Computed values

TaC in Fm-3m, Ga migration by the vacancy mechanism, on C's site, paired with a vacancy of C, rich limits set by the pure elements or spontaneous vacancies, ignoring other compounds by PBEsol on r²SCAN geometries (remark: the same calculation in r2SCAN missed its lab check; diffusion in real samples may be far faster) → diffusion activation energy at the equilibrium vacancy concentration under Ta-rich conditions 3.35 eV, diffusion activation energy at the equilibrium vacancy concentration under C-rich conditions 3.78 eV
NH2/NH-terminated β-Si3N4(0001) (6.0 NH2 nm⁻², 6.0 NH nm⁻²), those unreacted N-H bonds that were held in place (23 per cell) around the step N-H* + SiMe3Cl → N-SiMe3* + HCl, A_cell = 1.5 nm² by finite-field PBEsol (remark: not checked against measurements; each bond is taken as a local mode) → combined infrared band strength of their stretches prior to the step, for polarisation normal to the surface 241 km/mol
gaseous Bi(OtBu), name: (tert-butoxo)bismuth by binary-encounter-Bethe (BEB) theory on G0W0 levels//ωB97X-D3(BJ) (remark: not checked against measurements) → total electron-impact ionization cross section at 50 eV 18.1 Å², total electron-impact ionization cross section at 70 eV 18.7 Å², total electron-impact ionization cross section at 100 eV 17.9 Å², total electron-impact ionization cross section at 200 eV 13.9 Å², total electron-impact ionization cross section at 500 eV 8.03 Å², total electron-impact ionization cross section at 1000 eV 4.83 Å²
hydroxylated monoclinic ZrO2(-111), with 4.5 bridging OH per nm², C atom (bonded to 3 H and C) of intact adsorbed Si(nPr)(OMe)3, coverage 0.75 per nm² by r²SCAN ΔSCF on r²SCAN+rVV10 geometries (remark: its lab check passed, but had no case like this; a bond of the surface opens) → binding energy Eb of the carbon 1s level with respect to the vacuum level of the surface without adsorbates (calibrated to one measured line) 290.31 eV
Mg on Ru's site in amorphous Ru50Zr50, mean over sites by r²SCAN (remark: not checked against measurements; a learned potential made the glass) → substitutional formation energy referenced to bulk Mg and bulk Ru 0.90 eV
amorphous InGaZnO4 of low density (5.53 g/cm³), mean spectrum of 8 random O atoms, defect-free, quenched sample 5, 1 eV broadening, energy scale calibrated to ZnO's measured peak by r²SCAN with half a core hole (remark: not checked against measurements; a learned potential made the glass) → O K-edge σ_abs at peak 1 of 2 1.01 Mb, peak absorption cross section at the oxygen K edge (2nd peak out of 2) 1.07 Mb
nickel monosilicide in #62, added Cr atom, kick-out configuration on an Ni site by RPBE on r²SCAN geometries → atomic magnetic moment of chromium 1.28 μB
MgZnSe2 in P-4m2, Si on Se's site, an ordered alloy by HSE (remark: this charge state isn't settled) → nearest-neighbor Si-Zn distance (charge state -2) 2.30 angstrom, silicon displacement from the lattice site in the -2 charge state 0.09 angstrom
Al(acac)(CH3)2 adsorbed on Al/Cu-terminated θ-CuAl2(101), acac: acetylacetonate by detailed balance with unit sticking on optB88-vdW//rev-vdW-DF2 (remark: the same calculation in rev-vdW-DF2 missed its lab check on binding energies) → common logarithm of the desorption rate coefficient k_des in s⁻¹ at 200 °C 6.5, common logarithm of the desorption rate coefficient k_des in s⁻¹ at 300 °C 8.8, common logarithm of the desorption rate coefficient k_des in s⁻¹ at 400 °C 10.5
interstitial H near the interface of ZrO2/SiO2 on Si(001), 4.9 Angstrom into the amorphous ZrO2 layer from interface 2, the first SiO2–ZrO2 interface, bonded to 1 O at charge +1, to 3 Zr at charge -1 by HSE (remark: one site in one model; shallow levels aren't counted) → stable charge state at the Si VBM 1 e, stable defect charge at the n-type limit of the Si gap (EF = E_CBM) -1 e
reaction Mo(CH2CHCH2)Cp(CO)2* → MoCp(CO)2* + CH2CHCH2* on Mo(110) precovered with 4.6 O per nm², lateral cell area: 1.75 nm² by harmonic transition-state theory on r²SCAN+rVV10//rev-vdW-DF2 (remark: the same calculation in rev-vdW-DF2 missed its lab check on clean surfaces' barriers; any barrier to entering the layer is left out; may be too fast, as any rise to the separated fragments isn't counted) → common logarithm of the reaction probability per surface collision from the gas phase at 300 °C, layer blocking not included 0.0
amorphous gallium zinc oxide with an atomic Ga:Zn ratio of 5:1, Ga atom (bonded to 4 O; 3.12 Å from the defect) (the higher in coupling of 2 such) at an O vacancy holding one H (charge -1; as H on metal; the missing O was bonded to 2 Ga and 1 Zn; nearest metals Ga at 1.6 Å, Ga at 1.6 Å, Zn at 2.3 Å, Ga at 2.9 Å and Ga at 3.1 Å) by LAK on r²SCAN geometries (remark: such values missed their lab check; a learned potential made the glass; metals trap two of the electrons) → ⁷¹Ga quadrupolar coupling constant C_Q 14.6 MHz
monoclinic ZrO2 of space group P21/c doped with Al at a 6.25% cation-site fraction and H at a 3.12% anion-site fraction, σ = 0, single SQS configuration, Zr30Al2O62H2 by HSE (remark: not checked against measurements) → shortest axis of the pseudocubic unit cell 5.150 angstrom, pseudocubic lattice parameter bpc, with apc ≤ bpc ≤ cpc 5.158 angstrom, pseudocubic long-axis length 5.305 angstrom
HCN* → CH* + N* on Si-terminated tetragonal WSi2(112) with 12.1 N/nm² preadsorbed, lateral cell area: 1.24 nm² by harmonic transition-state theory on RPBE//rev-vdW-DF2 (remark: the surface itself rearranges; the layer rearranges into a lower form than its reference; the layer has a lower arrangement that the search missed; the barrier may be too high, as the path starts above the reactants' lowest state; the saddle has no imaginary mode on a rigid slab; counts from the reactant's rearranged layer; the top may be too high, as its layer is in a higher form than the reactant's; may include a further rebuilding of the surface; a lower path, on which other bonds change too, may exist; the barrier may be too low, as DFT didn't follow the whole path) → log10(kf/s⁻¹) at 200 °C -9.6, log10(kf/s⁻¹) at 300 °C -5.7, log10(kf/s⁻¹) at 400 °C -2.9
the reaction CHC* → C2* + H* on Si/Ti-terminated Ti5Si3(0001) by harmonic transition-state theory on RPBE//rev-vdW-DF2 (remark: the program warned about an electronic state) → log10(kf/s⁻¹) at 200 °C -0.5, log10(kf/s⁻¹) at 300 °C 1.9, log10(kf/s⁻¹) at 400 °C 3.6
bare α-Al2O3(0001), surface Al atom (bonded to 3 O, and to O of the adsorbate; 0.5 Å above the adsorbate-free surface's top heavy atom) beside intact adsorbed HCHO, coverage 0.73 per nm² by r²SCAN+rVV10 → minimum Al–O bond length 1.71 angstrom, d_max(Al–O) 1.88 angstrom, aluminum–oxygen bond distance to the adsorbate 1.75 angstrom
Zn-doped BAs (F-43m, 5.7×10²⁰ cm⁻³, 1.56% of B sites substituted), without spin-orbit coupling, periodic arrangement of neutral dopant atoms, undoped bulk r2SCAN cell dimensions by r²SCAN (remark: the same calculation in HSE06 missed its lab check) → calculated Eg(charged) − Eg(neutral) for the undoped host with as many holes in jellium 0.009 eV, m*h,opt of the undoped host at matched carrier density with jellium compensation 0.327 m0, unscreened plasmon energy of the undoped host at matched hole density in a homogeneous neutralizing background 1.55 eV
the reaction HCHO* → CH2* + O* on Ru(0001) precovered with 11.8 O per nm², 1.02 nm² cell by optB88-vdW//rev-vdW-DF2 (remark: not checked against measurements) → ΔE_rxn (species adsorbed separately) 0.11 eV
α-cristobalite SiO2(101) at a hydroxyl coverage of 4.9 nm⁻² (one OH per silanol Si), reaction O-Si(SiCl3)Cl2* + iPrOH → O-Si(SiCl3)Cl(OiPr)* + HCl (co-reactant's ligand exchange; following O-H* + Si2Cl6 → O-Si(SiCl3)Cl2* + HCl; the grafted Si is bonded to one O of the surface; SiCl3 = trichlorosilyl), lateral cell size 1.63 nm² by RPBE//r²SCAN+rVV10 (remark: r2SCAN+rVV10 missed its lab check on barriers; a higher saddle may lie on the way) → activation energy from the adsorbed state 0.71 eV, energy of the activated complex with the isolated reactants taken as zero 0.66 eV, reverse barrier height measured from the adsorbed product state 0.83 eV
gas-phase ion-pair formation e⁻ + AlMe3(PMe3) → AlMe3⁻ + PMe3⁺ + e⁻ by CCSD(T)//ωB97X-D3(BJ) (remark: not checked against measurements) → thermodynamic threshold energy at 0 K 8.79 eV
RhCl3 adsorbed on Rh(111) precovered with 6.0 Cl per nm², 1.01 nm² cell by RPBE//rev-vdW-DF2 (remark: the same calculation in rev-vdW-DF2 missed its lab check on clean surfaces; an adsorbed state may be short-lived) → adsorption energy (negative values indicate binding) -0.83 eV
rutile germanium(IV) oxide, Ag replacing Ge, charge 0, spin 1/2, about D2h symmetry, nucleus: O with 2 Ge at 1.82 Å and 1 Ag at 2.05 Å, 2.05 Å from the atom with the most spin, mean of 2 alike by DD-PBE0 on HSE06 geometries → ¹⁷O Fermi contact term -115 MHz, anisotropic part b of the ¹⁷O hyperfine interaction (A∥ = a_iso + 2b) -30.0 MHz, ¹⁷O quadrupole coupling constant 8.55 MHz, Voronoi atomic spin population ρ 0.176 electrons
polar Pca2₁ phase of Hf0.5Zr0.5O2 with 6.25 cat.% Zn and 6.25 cat.% W, σ = 0, single SQS configuration, Hf14Zr14Zn2W2O64 by r²SCAN+rVV10 → cell volume per cation 33.22 Å³, mean anion polar displacement (fluorite reference) 0.276 angstrom
an O vacancy with added 2 H near the interface of orthorhombic Hf0.5Zr0.5O2(100) on amorphous SiO2, 3.0 Å into the orthorhombic Hf0.5Zr0.5O2 from interface 1 by HISS (remark: one site in one model; not checked against measurements) → binding energy of 2 H relative to free atoms (positive = bound), in charge state +1 before and after 3.71 eV, binding energy of 2 H relative to free atoms (positive = bound), in charge state 0 before and after 5.60 eV, binding energy of 2 H relative to free atoms (positive = bound), in charge state -1 before and after 5.62 eV, binding energy of 2 H relative to free atoms (positive = bound), in charge state -2 before and after 5.53 eV, binding energy (positive if bound) relative to 2 free H atoms (Fermi level at the CBM of orthorhombic Hf0.5Zr0.5O2) 5.53 eV
bare (110) facet of InP, band of the symmetric C-H stretch of CH3 bonded to Si (3 modes per cell) at the reacting site after the step SiMe3(NMe2) → SiMe3* + NMe2*, A_cell = 1.5 nm² by rev-vdW-DF2 (remark: the product may have lower forms) → intensity-weighted band centre (harmonic) 2907 cm^-1
bare Ir(111) substrate, ordered monolayer of the amine C10H6F17N (R-NH2 → RNH2*, R = 1H,1H,2H,2H-perfluorodecyl), coverage 2.24 molecules nm⁻², 1 per surface cell by rev-vdW-DF2 → count of tail torsion angles in the gauche state 0 per cell, ⟨N_bonds⟩ (molecule–surface) 1 per molecule, N–Ir adsorption bond length (N of the molecule, Ir of the surface) 2.18 angstrom
Pr:HfO2 in the antipolar Pbca phase, 12.5 cation% Pr, with compensating V_O on 3.12% of O sites, σ = 0, single SQS configuration, Hf28Pr4O62 by r²SCAN+rVV10 (remark: not checked against measurements) → shortest axis of the pseudocubic unit cell 5.076 angstrom, pseudocubic lattice parameter bpc, with apc ≤ bpc ≤ cpc 5.141 angstrom, pseudocubic long-axis length 5.243 angstrom
short-circuited TiN(111)/AlN(0001)/TiN(111) capacitor with a wurtzite film and Ti-terminated electrodes, 8 cation planes thick, rock-salt TiN strained to fit the film, abrupt single-domain model, with 2/3 N added for each outermost cation at its top interface, polarized toward the top interface, planes counted from the interface that the polarization points away from by r²SCAN+rVV10 (remark: not checked against measurements) → g(EF) for cation layer 7 0.00072 per eV per cation, g(EF) for cation layer 8 0.0072 per eV per cation
SiHCl3 adsorbed on Si-terminated Mo3Si(110) precovered with 7.4 Br per nm², 1.35 nm² cell by rev-vdW-DF2 (remark: this method missed its lab check on clean surfaces) → adsorption energy (negative values indicate binding) -0.32 eV
perovskite BaTiO3 with 2 K for Ba and 2 Ta for Ti per 8 formula units, one SQS supercell relaxed to zero stress, Cm symmetry by LDA (remark: not checked against measurements) → calculated VBM–CBM gap 2.07 eV
ZnF2(110), ligand transfer F* + SiHCl(CH3)2 → H* + SiFCl(CH3)2, which hands H to a top Zn atom (originally bonded to 5 F), 1.65 nm² cell by transition-state theory on r²SCAN+rVV10 (remark: this method missed its lab check on barriers; a lower path may exist; the barrier may be largely the molecule's release from another site) → log10 r (r in s⁻¹ per free site) from the gas phase at 1 Torr, 250 °C -1.9, log10 r (r in s⁻¹ per free site) from the gas phase at 1 Torr, 350 °C -1.6, base-10 logarithm of the forward rate constant in s⁻¹ at 150 °C, with the adsorbed state as the initial state -3.3, base-10 logarithm of the forward rate constant in s⁻¹ at 250 °C, with the adsorbed state as the initial state -0.4, base-10 logarithm of the forward rate constant in s⁻¹ at 350 °C, with the adsorbed state as the initial state 1.6
zinc-blende GaP in F-43m, Rh on Ga's site, in its lowest form at each charge by DD-r²SCAN (remark: the spin is unsure; not checked against measurements) → trace of the relaxation volume tensor for q = -1, EF at the VBM -2.1 Å³, V_rel (q = -1, EF = CBM) 0.7 Å³, ∂E^f/∂ε_biax, (001) plane, tensile ε > 0, q = -1, EF = VBM 14 meV/%, first derivative of the defect formation energy with respect to tensile strain, [110] uniaxial stress, q = -1, Fermi level pinned at the top of the valence band 7 meV/%